| Crystal | Symmetry | Method | Real dielectric function ε1(633 nm) | Im(ε) at 633 nm |
|---|---|---|---|---|
| GaRhGe2 | Cmcm, no. 63 | r2SCAN meta-GGA | 8.7 | 27 |
| YNiPdSn | F-43m | r2SCAN meta-GGA | -4.6 | 17 |
| Sc2FeAuC | P4/mmm | r2SCAN meta-GGA | 4.8 | 15 |
| ScVFe2 | P4/mmm | r2SCAN meta-GGA | -1.1 | 20 |
| GaIr2MgSr2 | Ibam, no. 72 | r2SCAN meta-GGA | 0.11 | 22 |
| InAu4Y | Cmmm, no. 65 | r2SCAN meta-GGA | -6.7 | 21 |
| Sc3Bi2Te | C2/m | r2SCAN+rVV10 | 9.1 | 12 |
| GaIn2Au8 | Immm, no. 71 | r2SCAN meta-GGA | -14 | 18 |
| PtAsO4 | I41md, no. 109 | r2SCAN meta-GGA | 4.7 | 7.1 |
| Y4CPSe2 | P2/m, no. 10 | r2SCAN meta-GGA | 9.2 | 4.7 |
| InZn2Ca2 | C2/m, no. 12 | r2SCAN meta-GGA | -8.7 | 14 |
| Sr4CaB3N6 | Im-3m | r2SCAN meta-GGA | 2.5 | 0.32 |
| IrMnTiHf | F-43m, no. 216 | r2SCAN meta-GGA | 15 | 32 |
| Al8La3Ca | R3m, no. 160 | r2SCAN meta-GGA | -4.8 | 26 |
| Al2Ni9W | P4/mmm, no. 123 | r2SCAN meta-GGA | -5.4 | 33 |
| LaY2Ir7Cu2 | R-3m | r2SCAN meta-GGA | -13 | 27 |
| AuRuBaP | P4/nmm, no. 129 | r2SCAN meta-GGA | 1.3 | 13 |
| Au3InGaSb | P21/m | r2SCAN meta-GGA | -25 | 22 |
| Ir3Ti2Zr | P4/mmm, no. 123 | r2SCAN meta-GGA | 15 | 33 |
| Y5Si2As2 | Cmce, no. 64 | r2SCAN meta-GGA | 7.1 | 14 |
| GeIrS4 | C2/m, no. 12 | r2SCAN+rVV10 | 8.2 | 1.5 |
| Zn4Fe5 | I4/mmm, no. 139 | r2SCAN meta-GGA | -8.2 | 16 |
| Pd5SrAs3 | Cmcm, no. 63 | r2SCAN meta-GGA | -5.0 | 17 |
| Ag2Pt2La3Ge4 | Immm, no. 71 | r2SCAN meta-GGA | 2.2 | 13 |
| Pd9Nb2Sc | I4/mmm, no. 139 | r2SCAN meta-GGA | 15 | 27 |
| PdAu2Bi4 | C2/m | r2SCAN+rVV10 | -21 | 17 |
| Ir2Mg3Sr2 | C2/m, no. 12 | r2SCAN meta-GGA | -5.1 | 14 |
| Ca2Ge2Si | C2/m, no. 12 | r2SCAN meta-GGA | 7.0 | 13 |
| GaZn3Sr2 | Cm, no. 8 | r2SCAN meta-GGA | -7.0 | 24 |
| Hf3Mg2Sc2 | Cmmm, no. 65 | r2SCAN meta-GGA | -10 | 17 |
| LiRuPdSi | F-43m | r2SCAN meta-GGA | -3.0 | 15 |
| Sn2Cu2Mg2Sr | R-3m, no. 166 | r2SCAN meta-GGA | 12 | 19 |